First-principles data

| compound | symmetry | system | theory | remark | result |
|---|---|---|---|---|---|
| zincblende SiC | - | (B_C + B_C) complex, lowest-energy configuration for each charge state | DD-r²SCAN | not checked against measurements | Ω_rel for q = -1 with E_F at the valence-band maximum 9.9 Å^3; relaxation volume ΔV_rel of the -1 charge state, Fermi energy at the conduction band edge 10.2 Å^3; biaxial strain coefficient of the defect formation energy ((001) plane, tensile positive), lowest value over all orientations, charge state -1, Fermi energy at the valence-band edge -229 meV/%; (dE_f/dε_∥)_max over orientations, (001) biaxial strain, tension positive, q = -1, E_F = E_VBM -127 meV/%; strain derivative of the defect formation energy for uniaxial stress along [110] (tensile strain positive), charge state -1, E_F at the VBM, minimum over defect orientations -126 meV/%; maximum strain derivative of the defect formation energy over orientations, uniaxial tension along [110], charge state -1, Fermi level at the VBM -9 meV/% |
| Cu | - | Pd_Cu | RPBE | the same calculation in PBEsol missed its lab check | V_rel 3.9 Å^3; dE_f/dε for biaxial strain in the (111) plane, tension positive -39 meV/%; ∂E_form/∂ε for [100] uniaxial loading with free lateral relaxation, tensile strain positive -6 meV/% |
| CaF2-type CoSi₂ | - | Cu_Co | DFT (PBEsol) | not checked against measurements | V_rel 3.2 Å^3; dE_f/dε for biaxial strain in the (001) plane, tension positive -31 meV/%; ∂E_form/∂ε for [100] uniaxial loading with free lateral relaxation, tensile strain positive -10 meV/% |
| Ni₂Si | Pnma, No. 62 | Cl_Si | DFT (r2SCAN) | - | point-defect relaxation volume from a 192-site supercell calculation 6.7 Å^3; minimum interatomic distance between the defect atom and Ni 2.23 Å; off-center displacement of the Cl defect atom 0.22 Å; Bader charge of the Cl defect atom -0.61 e |
| rocksalt TaC | - | In_Ta | DFT (r2SCAN) | not checked against measurements | V_rel 4.2 Å^3; dE_f/dε for biaxial strain in the (001) plane, tension positive -146 meV/%; ∂E_form/∂ε for [100] uniaxial loading with free lateral relaxation, tensile strain positive -62 meV/% |
| B2 NiAl | Pm-3m | In on Al's site | DFT (PBEsol) | not checked against measurements | V_rel 6.9 Å^3; dE_f/dε for biaxial strain in the (001) plane, tension positive -52 meV/%; ∂E_form/∂ε for [100] uniaxial loading with free lateral relaxation, tensile strain positive -16 meV/% |
| Pt | Fm-3m | F migration by the interstitial mechanism, at the highest saddle for diffusion in three dimensions, F next to 4 Pt | DFT (r2SCAN) | run without spin, though r2SCAN would give the crystal moments; rough, from a coarse k-mesh | V_rel 17.2 Å^3 |
| TiN | - | (C_N + V_N) complex, lowest-energy structure on the migration pathway | DFT (PBEsol) | a rival form or path lies close; not checked against measurements | V_rel 0.8 Å^3 |
| HfSiO4 | I41/amd | Al on Si's site, in its lowest form at each charge | hybrid DFT (HSE06) | not checked against measurements | Ω_rel for q = -1 with E_F at the valence-band maximum 5.1 Å^3; relaxation volume ΔV_rel of the -1 charge state, Fermi energy at the conduction band edge 1.2 Å^3; dE_f/dε_∥ ((001) biaxial strain, tension positive, charge state -1, E_F = E_VBM) -37 meV/%; first derivative of the defect formation energy with respect to tensile strain, [100] uniaxial stress, q = -1, Fermi level pinned at the top of the valence band -17 meV/% |
| YAl₂ | Fd-3m, No. 227 | Oᵢ | DFT (r2SCAN) | - | point-defect relaxation volume from a 192-site supercell calculation 7.5 Å^3; minimum interatomic distance between the defect atom and Al 1.84 Å; Bader charge of the O defect atom -1.75 e |
| α-Al2O3 | R-3c | F on O's site next to a vacancy of O, in its lowest form at each charge | hybrid DFT (HSE06) | not checked against measurements | Ω_rel for q = -1 with E_F at the valence-band maximum 8.8 Å^3; relaxation volume ΔV_rel of the -1 charge state, Fermi energy at the conduction band edge 0.6 Å^3; dE_f/dε_∥ ((001) biaxial strain, tension positive, charge state -1, E_F = E_VBM) -171 meV/%; strain derivative of the defect formation energy for uniaxial stress along [100] (tensile strain positive), charge state -1, E_F at the VBM, minimum over defect orientations -116 meV/%; maximum strain derivative of the defect formation energy over orientations, uniaxial tension along [100], charge state -1, Fermi level at the VBM -10 meV/% |
| C | Fd-3m | N on C's site, in its lowest form at each charge | DFT (r2SCAN) | - | relaxation volume ΔV_rel of the 0 charge state 1.6 Å^3; slope of the defect formation energy versus biaxial strain in the (001) plane (tensile positive) for charge state 0 -79 meV/%; dE_f/dε for uniaxial stress ∥ [110] (ε > 0 in tension, q = 0, min. over orientations) -119 meV/%; strain derivative of the defect formation energy for uniaxial stress along [110] (tensile strain positive), charge state 0, maximum over defect orientations 41 meV/% |